Relaxed structures from a DFT study of Si3Ge (P-4m2) with Sn on 1.04% of the Si sites (3.8×10²⁰ cm⁻³); ordered alloy, periodic array of neutral dopants, site beside 2 Si and 2 Ge, at the undoped r2SCAN lattice

They can include metastable forms, forms that only their symmetry keeps from distorting, and reference structures, such as a clean host or a free molecule. Many lattices were held, and may come from another functional.

A doped cell (32 Ge, 95 Si and 1 Sn atoms), relaxed in r2SCAN on the undoped crystal's lattice:
128
Lattice="7.7711 7.7711 10.9852 7.7711 -7.7711 -10.9852 -7.7711 7.7711 -10.9852" pbc="T T T"
Si 1.965 -0.016 -17.854
Ge 0 0.005 -16.479
Ge -3.896 3.895 -16.462
Ge 0 3.881 -16.479
Si 3.884 -1.944 -15.074
Si 0 1.943 -15.072
Si 3.887 1.943 -15.072
Si 1.941 -1.942 -13.731
Si -1.943 1.943 -13.73
Si 1.943 1.943 -13.73
Si 5.81 -3.867 -12.416
Si 1.942 0 -12.387
Si 5.828 0.001 -12.388
Si -1.942 3.885 -12.387
Si 1.942 3.885 -12.387
Si 5.828 3.885 -12.388
Ge 3.886 -3.884 -10.984
Ge 0 0 -10.984
Ge 3.886 0.001 -10.986
Ge -3.886 3.885 -10.986
Ge 0 3.886 -10.984
Ge 3.886 3.885 -10.986
Ge -3.886 7.769 -10.984
Ge 3.886 7.769 -10.984
Sn 7.771 -5.828 -9.584
Si 3.883 -1.941 -9.583
Si 7.771 -1.91 -9.586
Si 0 1.943 -9.582
Si 3.885 1.943 -9.583
Si 7.771 1.943 -9.579
Si -3.883 5.827 -9.583
Si 0 5.828 -9.582
Si 3.883 5.827 -9.583
Si 7.771 5.796 -9.586
Si 1.942 -1.943 -8.238
Si 5.826 -1.945 -8.241
Si -1.943 1.943 -8.239
Si 1.943 1.943 -8.239
Si 5.827 1.943 -8.238
Si -5.826 5.83 -8.241
Si -1.942 5.828 -8.238
Si 1.942 5.828 -8.238
Si 5.826 5.83 -8.241
Si -5.688 9.714 -8.145
Si 5.688 9.714 -8.145
Si 5.806 -3.87 -6.869
Si 9.736 -3.87 -6.869
Si 1.943 0 -6.895
Si 5.828 -0.001 -6.896
Si 9.714 -0.001 -6.896
Si -1.943 3.886 -6.895
Si 1.943 3.886 -6.895
Si 5.828 3.887 -6.896
Si 9.714 3.887 -6.896
Si -1.942 7.77 -6.893
Si 1.942 7.77 -6.893
Si 5.806 7.755 -6.869
Ge 0 -0.001 -5.495
Ge 3.886 -0.001 -5.493
Ge 7.771 -0.001 -5.494
Ge -3.886 3.886 -5.493
Ge 0 3.887 -5.495
Ge 3.886 3.886 -5.493
Ge 7.771 3.887 -5.494
Ge -3.875 7.762 -5.477
Ge 0 7.77 -5.492
Ge 3.875 7.762 -5.477
Ge -3.875 11.666 -5.477
Si 3.887 -1.942 -4.089
Si 7.771 -1.945 -4.092
Si 11.655 -1.942 -4.089
Si 0 1.943 -4.095
Si 3.886 1.943 -4.091
Si 7.771 1.943 -4.091
Si 11.656 1.943 -4.091
Si 0 5.828 -4.091
Si 3.887 5.827 -4.089
Si 7.771 5.831 -4.092
Si 0 9.714 -4.09
Si 3.884 9.714 -4.087
Si 1.952 -1.952 -2.76
Si -1.941 1.943 -2.75
Si 1.941 1.943 -2.75
Si -1.952 5.838 -2.76
Si 1.952 5.838 -2.76
Si 5.83 -1.943 -2.746
Si 9.712 -1.943 -2.746
Si 5.828 1.943 -2.746
Si 9.714 1.943 -2.746
Si 5.83 5.829 -2.746
Si -1.942 9.714 -2.744
Si 1.942 9.714 -2.744
Si 1.961 -0.018 -1.431
Si 5.828 0 -1.402
Si 9.714 0 -1.402
Si 13.581 -0.018 -1.431
Si 1.961 3.904 -1.431
Si 5.828 3.886 -1.402
Si 9.714 3.886 -1.402
Si 1.943 7.772 -1.402
Si 5.829 7.771 -1.402
Si 1.943 11.656 -1.402
Ge 0 4.017 -0.099
Ge 0 15.411 -0.099
Ge 7.771 0 0
Ge 3.885 3.887 0.001
Ge 7.771 3.886 0
Ge 0 7.789 0.001
Ge 3.886 7.772 -0.001
Ge 0 11.638 0.001
Si 3.928 1.943 1.403
Si 7.771 1.943 1.402
Si 11.614 1.943 1.403
Si 3.888 5.83 1.402
Si 7.771 5.828 1.404
Si 3.886 9.714 1.402
Si 5.849 1.943 2.748
Si 9.693 1.943 2.748
Si 1.945 5.826 2.744
Si 5.829 5.828 2.747
Si 1.944 9.714 2.747
Si 5.829 3.886 4.092
Si 9.713 3.886 4.092
Si 5.828 7.771 4.09
Ge 7.771 3.886 5.493
Ge 3.885 7.77 5.493
Si 7.771 5.828 6.894
Si 5.819 5.819 8.225

A doped cell (32 Ge, 95 Si and 1 Sn atoms), relaxed in r2SCAN on the undoped crystal's lattice:
128
Lattice="7.7711 7.7711 10.9852 7.7711 -7.7711 -10.9852 -7.7711 7.7711 -10.9852" pbc="T T T"
Si 1.943 -0.138 -17.785
Si 3.895 -1.953 -15.06
Si 0.003 1.943 -15.074
Si 3.882 1.943 -15.074
Si 1.943 -1.944 -13.729
Si -1.942 1.943 -13.732
Si 1.943 1.943 -13.728
Si 5.818 -3.876 -12.403
Si 1.943 -0.001 -12.387
Si 5.828 0.001 -12.388
Si -1.942 3.885 -12.388
Si 1.943 3.887 -12.387
Si 5.828 3.885 -12.388
Ge 3.884 -3.885 -10.986
Ge 0 0 -10.985
Ge 3.885 0 -10.985
Ge -3.885 3.886 -10.985
Ge 0 3.885 -10.985
Ge 3.885 3.885 -10.985
Si 7.633 -5.828 -9.678
Si 3.885 -1.943 -9.584
Si 7.769 -1.943 -9.581
Si 0 1.943 -9.583
Si 3.885 1.943 -9.583
Si 7.77 1.943 -9.583
Si -3.883 5.829 -9.581
Si 0.001 5.828 -9.584
Si 3.885 5.828 -9.584
Si 7.769 5.829 -9.581
Si 1.943 -1.942 -8.239
Si 5.826 -1.941 -8.239
Si -1.942 1.943 -8.239
Si 1.943 1.943 -8.239
Si 5.828 1.943 -8.239
Si -1.941 5.826 -8.239
Si 1.943 5.828 -8.239
Si 5.826 5.826 -8.239
Si 1.943 9.714 -8.236
Si 5.829 -3.883 -6.897
Si 1.943 0 -6.895
Si 5.828 0.001 -6.894
Si 9.714 0.021 -6.895
Si -1.943 3.885 -6.894
Si 1.943 3.886 -6.895
Si 5.828 3.885 -6.894
Si 9.714 3.864 -6.895
Si -1.943 7.769 -6.897
Si 1.943 7.77 -6.895
Si 5.829 7.769 -6.897
Si 9.714 -3.748 -6.8
Ge 3.886 -3.885 -5.493
Ge 7.752 -3.865 -5.464
Ge 0 0 -5.493
Ge 3.885 0 -5.493
Ge 7.771 0.001 -5.492
Ge -3.885 3.884 -5.492
Ge 0 3.885 -5.493
Ge 3.885 3.885 -5.493
Ge 7.771 3.884 -5.492
Ge -3.866 7.751 -5.464
Ge -0.001 7.771 -5.493
Ge 3.886 7.771 -5.493
Ge 7.752 7.751 -5.464
Si 3.885 -1.942 -4.09
Si 7.762 -1.932 -4.075
Si 11.666 -1.932 -4.075
Si -0.001 1.943 -4.091
Si 3.887 1.943 -4.091
Si 7.771 1.943 -4.091
Si 11.657 1.943 -4.091
Si 0.001 5.828 -4.09
Si 3.885 5.828 -4.09
Si 7.762 5.818 -4.075
Si -0.001 9.714 -4.09
Si 3.886 9.714 -4.09
Si 1.943 -1.942 -2.746
Si 5.827 -1.944 -2.746
Si 9.714 -1.941 -2.744
Si -1.944 1.943 -2.749
Si 1.943 1.943 -2.75
Si 5.83 1.943 -2.749
Si 9.714 1.943 -2.746
Si -1.942 5.829 -2.746
Si 1.943 5.827 -2.746
Si 5.827 5.829 -2.746
Si -1.944 9.714 -2.747
Si 1.943 9.714 -2.746
Si 1.943 0.003 -1.404
Si 5.839 -0.009 -1.418
Si 9.714 0 -1.402
Si 13.589 -0.009 -1.418
Si 1.943 3.882 -1.404
Si 5.839 3.895 -1.418
Si 9.714 3.886 -1.402
Si 1.943 7.77 -1.402
Si 5.829 7.772 -1.402
Si 1.943 11.657 -1.402
Ge 3.906 -0.019 -0.028
Ge 7.772 0 -0.001
Ge 11.655 0 -0.001
Ge -0.02 3.905 -0.028
Ge 3.906 3.905 -0.028
Ge 7.772 3.886 -0.001
Ge -0.001 7.771 0
Ge 3.886 7.771 0
Ge -0.001 11.657 0
Si 4.023 1.943 1.307
Si 7.792 1.943 1.402
Si 11.636 1.943 1.402
Si 3.888 5.828 1.404
Si 7.772 5.828 1.402
Si 3.887 9.714 1.402
Sn 1.943 1.943 2.746
Si 5.869 1.943 2.744
Si 13.559 1.943 2.744
Si 5.83 5.83 2.746
Si 1.943 5.869 2.748
Si 1.943 9.714 2.744
Si 1.943 13.559 2.748
Si 5.828 3.888 4.088
Si 9.714 3.887 4.091
Si 5.828 7.772 4.091
Ge 3.905 3.906 5.521
Ge 7.771 3.886 5.492
Ge 3.886 7.772 5.493
Si 7.772 5.829 6.895
Si 5.829 5.827 8.239
Ge 7.751 7.752 10.957
